Sc2Pd3Cu4 in C2/m, monoclinic; r²SCAN; interband ε2 (0.5 eV): 51; interband ε2 (0.75 eV): 41; interband ε2 (1 eV): 29; interband ε2 (1.25 eV): 20; interband ε2 (1.5 eV): 15; interband ε2 (2 eV): 17
TaPt6Zn in P4/mmm, tetragonal; r²SCAN; interband ε2 (3 eV): 23; interband ε2 (5 eV): 8.5
B2 ScPt in Pm-3m, cubic; r²SCAN; interband ε2 (0.5 eV): 4.0; interband ε2 (0.75 eV): 2.4; interband ε2 (1 eV): 8.8; interband ε2 (1.25 eV): 7.3; interband ε2 (1.5 eV): 6.4; interband ε2 (2 eV): 6.3
YPd6Cu5 in Cmmm, orthorhombic; r²SCAN; interband ε2 (3 eV): 14; interband ε2 (5 eV): 6.4